Computed values

r²SCAN predicts that PdFeHf$_{2}$Sb$_{2}$ (No. 122) has a polycrystalline shear modulus in the Voigt-Reuss-Hill approximation of 71.72 GPa, an aggregate Young's modulus Y (VRH) of 184.6 GPa, an elastic constant C$_{11}$ of 236.2 GPa, an elastic constant C$_{12}$ of 100.5 GPa, an elastic constant C$_{13}$ of 94.41 GPa and an elastic constant C$_{33}$ of 248.5 GPa.

rev-vdW-DF2 gives ordered Sn$_{0.25}$Si$_{0.75}$AsS (No. 1) an effective mass of electrons of 0.43 mₑ.

TM predicts that AgTeF$_{6}$(001) (No. 225) (8.6 Å thick film) has an E$_{vac}$ − E$_{F}$ of 6.48 eV.

PBEsol predicts that PrGeSi (No. 74) has a density of electronic states g(E) within roughly 0.2 eV on either side of the Fermi level of 2.590 states/eV per atom, a spin polarization P close to the Fermi level of 82.22 % and a largest single-site spin moment (m$_{max}$) of 2.017 μ_B.

r2SCAN+rVV10 gives Sc substituting for La in BiLa$_{2}$O$_{2}$ (No. 139) (1 of 10 replaced) a ΔE$_{sub}$ of 0.65 eV.

optB88-vdW gives Cu$_{3}$ZrHf(001) (No. 63) (8.4 Å thick film) (remark: doubtful: it includes the strain energy of another functional's geometry) a surface energy per unit area of 1.94 J m⁻².

HSE06 predicts that the (100) surface of MgAg2GeTe4 (I-42m) (12.7 Å film) has a valence band maximum below the vacuum level of 6.03 eV.

HSE06 gives BaAs$_{2}$P(001) (No. 12) (13.5 Å thick film) a valence band maximum below the vacuum level of 4.12 eV.

r2SCAN+SOC gives Sn$_{3}$NiPd$_{2}$Sc$_{3}$ (No. 157) a density of electronic states g(E) within roughly 0.4 eV on either side of the Fermi level of 0.349 states/eV per atom.

PBEsol predicts that Sr$_{2}$SbBr(11$\bar{2}$0) (No. 166) (9.5 Å thick film) has a surface energy per unit area of 0.57 J m⁻².

r2SCAN+rVV10 predicts that Hg substituting for Sc in SrSc2O4 (Fd-3m) (1 in 8) has a cell spin magnetic moment of 1 μ_B and a largest single-site spin moment (m$_{max}$) of 0.211 μ_B.

r²SCAN gives CrHf$_{2}$B$_{6}$(10$\bar{1}$0) (No. 191) (18.4 Å thick film) a density of electronic states g(E) within roughly 0.2 eV on either side of the Fermi level of 0.277 states/eV per atom, a spin polarization P close to the Fermi level of 15.39 % and a largest single-site spin moment (m$_{max}$) of 2.415 μ_B.